Computed values

Compound  Symmetry  Case  Method  Remark  Result
ordered Nb2In0.5Ga0.5  No. 12  -  MS-B86bl  -  density of states within about 0.2 eV of the Fermi energy 0.943 states/eV per atom
Ag3 Cu1 In2  No. 6  -  DFT (PBEsol)  -  frequency of the lowest Γ-point optical mode (negative values denote imaginary frequencies) 60.31 1/cm
Co4 Ni1 Sc5  No. 123  +0.8% [100] uniaxial strain  PBEsol+DMFT  -  largest local d moment surviving at long times in the paramagnet 0.326 μB; largest instantaneous d-shell magnetic moment 1.441 μB; quasi-particle mass in units of the bare band mass 1.556
As3 Ca2 Cd2 K1  No. 166  -  SevenNet-l3i5 (machine-learned potential)  without LO-TO splitting  ω_max(Γ) 235 1/cm
CdGaSbTe  R3m  on the lattice of HgGaSbTe  GW (G0W0 from HSE06)  -  calculated minimum direct band gap 0.897 eV
Mg3 Nb2 O8  No. 12  -  DFT (r2SCAN)  -  volume 11.8 Å3/atom
Cd2 La1 Y1  No. 225  -  DFT (PBEsol)  -  frequency of the lowest Γ-point optical mode (negative values denote imaginary frequencies) 75.97 1/cm
Ba1 Ge1 Ir1  No. 129  biaxially strained by +3% in the (001) plane  HLE17  -  calculated band gap 0.00 eV
Au3Ag2Sn  R32  on the lattice of Au3In2Sn  r2SCAN+SOC  -  density of states within about 0.2 eV of the Fermi energy 0.347 states/eV per atom
K1 Na2 O4 Sb1  No. 121  -  DFT (PBEsol)  doubtful: two programs disagree under PBEsol; without LO-TO splitting  ω_max(Γ) 707 1/cm
Br4 Cs1 Mg1 Rb1  No. 107  -  TASK  -  calculated band gap 6.48 eV
Ge4Si3C  Pm  -3.6% biaxial strain in the (100) plane  PET-OMat-S (machine-learned potential)  -  frequency of the lowest Γ-point optical mode (negative values denote imaginary frequencies) 23.16 1/cm